DFT results

K3TlU2Te6 (#12); r²SCAN+rVV10 shifted to the HSE06 gap; refractive index at 589 nm at 28° to the c axis: 2.64; n(589 nm) at 40° from the b axis: 3.09; n(589 nm) at 50° from the b axis: 3.12
KTlMgBr4 (#11); r²SCAN+rVV10 shifted to the HSE06 gap; n_b(589 nm): 1.85; refractive index (589 nm, nearly ⊥ bc plane): 1.87; refractive index at 589 nm at 7° to the c axis: 1.89
LiYS2 (#166); r²SCAN shifted to the HSE06 gap; n_o(589 nm): 2.44; refractive index n in the crystallographic c direction at λ = 589 nm: 2.34
CdGaCl4 (#2); r²SCAN+rVV10 shifted to the HSE06 gap; n(589 nm) at 13° from the b axis: 1.86; 589 nm refractive index along an indicatrix axis inclined at 18° to a: 1.87; index of refraction at 589 nm almost perpendicular to the ab-plane: 2.00
CaIrF6 (#148); r²SCAN shifted to the HSE06 gap; n_o(589 nm): 1.66; refractive index n in the crystallographic c direction at λ = 589 nm: 1.82
α-CaSiN2; r²SCAN shifted to the HSE06 gap; refractive index for 589 nm light polarised parallel to the a-axis: 2.16; n_b(589 nm): 2.14; refractive index n in the crystallographic c direction at λ = 589 nm: 2.14
Rb5PaSe5 (C2/m); r²SCAN+rVV10 shifted to the HSE06 gap; 589 nm refractive index along an indicatrix axis inclined at 12° to a: 2.19; refractive index at 589 nm at 32° to the c axis: 2.22; n_b(589 nm): 2.34
Na2PuSbTe4 (P2/m); r²SCAN+rVV10 shifted to the HSE06 gap; index of refraction at 589 nm almost perpendicular to the ab-plane: 3.23; 589 nm refractive index along an indicatrix axis inclined at 3° to a: 3.77; n_b(589 nm): 4.16
Rb2AgAlSb2 (#72); r²SCAN+rVV10 shifted to the HSE06 gap; refractive index for 589 nm light polarised parallel to the a-axis: 3.94; n_b(589 nm): 3.35; refractive index n in the crystallographic c direction at λ = 589 nm: 3.68
TlSrInCl6 (#163); r²SCAN+rVV10 shifted to the HSE06 gap; n_o(589 nm): 1.81; refractive index n in the crystallographic c direction at λ = 589 nm: 1.79
RbF·2H2O (#26); r²SCAN+rVV10 shifted to the HSE06 gap; refractive index for 589 nm light polarised parallel to the a-axis: 1.40; n_b(589 nm): 1.39; refractive index n in the crystallographic c direction at λ = 589 nm: 1.40
BeSnF4 (P21/m); r²SCAN+rVV10 shifted to the HSE06 gap; refractive index at 589 nm at 28° to the c axis: 1.62; n_b(589 nm): 1.66; 589 nm refractive index along an indicatrix axis inclined at 32° to a: 1.67